TiTa (space group Cmmm) by DFT (r2SCAN) → DOS near EF (about ±0.2 eV) 1.560 states/eV per atom
C2 Nb1 Ta1 (space group I4₁/amd, tetragonal), (001) face, slab thickness = 8.9 Å by DFT (r2SCAN) → DOS near EF (about ±0.2 eV) 0.330 states/eV per atom
Pt3 Rh1 (space group Pm3̄m, cubic), (111) face, slab thickness = 4.5 Å by WC (remark: doubtful) → DOS near EF (about ±0.2 eV) 2.260 states/eV per atom
Hf5 N5 Ti1 (space group C2/m, monoclinic), (100) face, slab thickness = 9.4 Å by DFT (r2SCAN) → DOS near EF (about ±0.2 eV) 0.447 states/eV per atom